compound & case & theory & remark & result \\
\hline
w-CoO(0001) with a bridging OH density of 5.7 × 10¹⁴ cm⁻² (Co native oxide model) & reaction O-H* + HfCl4 → O-HfCl3* + HCl at a full inhibitor layer of aniline (bound by aniline + OH* → C6H6N* + H2O; 3.6 per nm²), 1.40 nm² cell, gas at 10 Pa & transition-state theory on rev-vdW-DF2//r2SCAN+rVV10 & not checked against measurements; a higher saddle may lie on the way; from a constrained structure, not a true saddle; the rate leaves out the wait in a deeper state, so may be far too fast; this method nearly closes the oxide's gap; with estimated vibrations & log₁₀ of the net reaction rate per surface site (s⁻¹) at 150 °C, side reactions ignored 1.2; log₁₀ of the net reaction rate per surface site (s⁻¹) at 250 °C, side reactions ignored 3.4; log₁₀ of the net reaction rate per surface site (s⁻¹) at 350 °C, side reactions ignored 4.0 \\
one nickel atom on an unsupported, defect-free monolayer of 1T-PtSe$_2$ & - & HSE06+rVV10 on r2SCAN+rVV10 geometries & the same calculation in r2SCAN+rVV10 missed its lab check & E$_{ads}$ at the most favorable site, referenced to the isolated atom, positive for binding 1.58 eV \\
pristine (001) facet of β-phase Mo$_2$N & surface N atom (bonded to 6 Mo; 2.3 Å below the surface's top heavy atom; one of 8 alike) & r2SCAN on r2SCAN+rVV10 geometries & - & initial-state Bader charge of N (no core hole) -1.52 e; Bader charge of N with the core hole (hole charge included) -1.33 e \\
a-SiO$_2$ with a surface Si-CH$_3$ concentration of 4.1 × 10¹⁴ cm⁻² & etch step (*O)3Si(CH3) + HF(g) → (*O)2SiF(CH3) + *OH (HF breaking the Si-O back bond), at the Si that starts bonded to O at 1.61, O at 1.64, O at 1.66 and C at 1.84 Å, whose 1.66 Å bond breaks, 1.45 nm² cell & r2SCAN+rVV10 & not checked against measurements; may include the release of crowding strain; one patch of a glass that a learned potential made; one site of one small amorphous model & ΔE (separated reactants → product) -1.68 eV \\